Calculated properties

Cd$_{3}$ZnS$_{3}$Se (space group Cm); r²SCAN; hole conductivity effective mass (directional harmonic mean): 0.406 m_0
WPtCu (space group P4/nmm); GGA-PBEsol; density of states within about 0.2 eV of the Fermi energy: 0.418 states/eV per atom; isotropic shear modulus μ (Hill approximation): 105.6 GPa; modulus of elasticity (Hill average): 277.5 GPa; c$_{11}$: 476.4 GPa; c$_{12}$: 138.4 GPa; c$_{13}$: 180.6 GPa
Ni2Co5CuAl8 (space group Amm2); MACE-MPA-0 (machine-learned potential); V/N: 11.9 A^3/atom
Mg$_{2}$La$_{2}$BiSbO (space group Cmcm); HSE; theoretical bandgap energy: 0.00 eV
La$_{2}$NiAu$_{2}$ (space group C2/m), (0 1 0) face, 8.0-Å-thick slab; r²SCAN; E$_{vac}$ − E$_{F}$: 3.20 eV
PdRh$_{2}$Se$_{4}$ (space group Fd-3m); MS-PBEl (remark: doubtful: it includes the strain energy of another functional's geometry); ΔE$_{f}$: -0.38 eV atom⁻¹
Cr2Se2ClI (space group Pmm2), sheet, 1 layer; revTPSS; largest atomic spin magnetic moment: 3.035 μ_B
Hf$_{4}$Zr$_{2}$CN$_{5}$ (space group C2/m), neutral point defect V$_\text{N}$ (site 3 of 3), 36 atoms per supercell, pure elements as reference; HSE (remark: doubtful: it includes the strain energy of another functional's geometry); defect formation energy: 3.22 eV
NiF3, (11-20) film, about 10 Å thick, with H for the outermost F; HSE; theoretical bandgap energy: 1.38 eV
ZnTe, point defect C$_\text{Zn}$, on 1 of 16 sublattice sites; BEEF-vdW; substitution energy E$_{sub}$: 5.27 eV
AgCu$_{2}$BiF$_{8}$ (space group I422), point defect Fe$_\text{Cu}$, on 1 of 4 sublattice sites; HSE (remark: doubtful); theoretical largest energy gap near the Fermi level: 1.522 eV
Sc4PtZn2Ga (space group R-3m), Lu substituting for Sc (8-fold site), 1 in 16; HISS; density of states within about 0.4 eV of the Fermi energy: 0.353 states/eV per atom
Sc$_{2}$PAs (space group P4/mmm), neutral point defect As$_\text{P}$, 32-atom supercell; r²SCAN; density of states within about 0.4 eV of the Fermi energy: 0.108 states/eV per atom
ScSiGeTaO$_{8}$ (space group I-4m2), point defect Nb$_\text{Ta}$, on 1 of 4 sublattice sites; r²SCAN; lattice parameter along the a axis: 6.556 Å; lattice parameter c: 6.055 Å; average bond length at the dopant site (8 nearest neighbors): 2.129 Å; relative change in volume per atom: 0.014 %
Ru$_{6}$RhAl$_{7}$ (space group P4/mmm), point defect Ni$_\text{Ru}$ (site 3 of 3), doped with 8.33% nickel; HSE; density of states within about 0.4 eV of the Fermi energy: 0.436 states/eV per atom
La$_{3}$Co$_{3}$Bi (space group P6$_{3}$/m), (0001) face, 8.5-Å-thick slab; HSE; magnetization M: 0.28 μB/atom
Mg$_{4}$Sc$_{5}$Al (space group P4/mmm); r²SCAN; ΔE$_{f}$: -0.15 eV atom⁻¹
ZrRhAs (space group F-43m); GGA-PBEsol; V/N: 18.3 A^3/atom
Y5GaAl4 (space group P4/mmm), (110) surface, 7.5 Å film; DFT-LDA (remark: doubtful: it includes the strain energy of another functional's geometry); surface formation energy: 1.40 J/m^2
FePt4Pd (space group P4/mmm), (110) surface, 3.9 Å film; MACE-MPA-0 (machine-learned potential); surface formation energy: 1.94 J/m^2
La$_{2}$NSeF (space group C2/m), (1 1 0) face, 11.4-Å-thick slab; HSE; theoretical bandgap energy: 2.96 eV
SrGe2O5 (space group C2/c), In substituting for Ge (6-fold site), 1 in 8; AM05; net spin magnetic moment per cell: 1 μ_B; largest atomic spin magnetic moment: 0.217 μ_B
Ag$_{2}$CdSiSeTe$_{3}$ (space group Cm), neutral point defect V$_\text{Si}$, 32 atoms per supercell, pure elements as reference; GGA-PBEsol; defect formation energy: 2.13 eV
Hf$_{2}$Co$_{6}$B (space group Fm-3m); N12 (remark: doubtful: it includes the strain energy of another functional's geometry); ΔE$_{f}$: -0.53 eV atom⁻¹
Co$_{5}$Pt$_{2}$ (space group C2/m), (1 0 0) face, 8.0-Å-thick slab; GGA-PBEsol (remark: doubtful); spin polarization near E$_{F}$: -71.53 %
YZrB$_{4}$ (space group P6/mmm), (11-20) face, 4.8-Å-thick slab; HSEsol (remark: doubtful: it includes the strain energy of another functional's geometry); surface formation energy: 3.15 J/m^2
Pd$_{8}$CuIn$_{2}$, (100) thin film, slab thickness of about 13 Å, surface indexed in the ordered cell; SG4; E$_{vac}$ − E$_{F}$: 4.28 eV
Ag$_{2}$Se (space group Pnma), (0 1 0) face, 4.8-Å-thick slab; HLE16; E$_{vac}$ − E$_{VBM}$: 6.95 eV
Zr$_{2}$Nb$_{2}$Fe$_{4}$AsP$_{3}$ (space group Pm); GGA-PBEsol; V/N: 13.3 A^3/atom
monoclinic MnGeO$_{3}$, (0 0 1) face, 5.2-Å-thick slab; DFT-LDA (remark: not the ground state); electron affinity χ: 4.17 eV
BaIrRhCu (space group R3m), (11-20) face, 8.7-Å-thick slab; GGA-PBEsol; magnetization M: 0.00 μB/atom
Ta5NbW6 (space group Immm), (001) surface, 13.6 Å film; HSE; theoretical bandgap energy: 0.00 eV